- Mo2Ta5W5 [P4/mmm, tetragonal]: r2SCAN bulk modulus B 263 GPa
- GePdTi [P-62m, hexagonal]: r2SCAN bulk modulus B 163 GPa
- AlB2-type NbB2 [P6/mmm], spin-orbit: if heavy: r2SCAN electrical resistivity of a square nanowire 8 nm wide at 300 K (r2SCAN, with any SOC correction) 17.4 micro-ohm cm
- La3O6Sc [Ia-3, cubic], temperature: 300: r2SCAN maximum directional lattice thermal conductivity at 300 K from the Boltzmann transport equation with r2SCAN 2.63 W/(m·K), average lattice thermal conductivity κL at 300 K without isotope scattering (Boltzmann transport equation, r2SCAN) 2.63 W/(m·K), four-phonon scattering fraction for heat-carrying modes at 300 K from the Boltzmann transport equation with r2SCAN 3.7 %, phonon MFP at 50% of cumulative κL at 300 K from the Boltzmann transport equation with r2SCAN 29.5 nm, lattice thermal conductivity along the a axis at 300 K from the Boltzmann transport equation with r2SCAN 2.63 W/(m·K), lattice thermal cond. κ_latt ∥ b (T = 300 K, r2SCAN, Boltzmann eq.) 2.63 W/(m·K)
- O2SeSm2 [P-3m1, trigonal]: HSE06+D3 (remark: 4f moments left out) magnetization M 0.00 μ_B/atom
- CaPbTi2O6 [Amm2]: PBEsol heat of formation -2.80 eV/atom
- K2O3Ti [Cmcm, orthorhombic]: r2SCAN+U G 28 GPa, Young's modulus E 72 GPa
- AlF6KNi [Imma, orthorhombic]: r2SCAN+U theoretical smallest direct band-gap energy Eg,dir 5.22 eV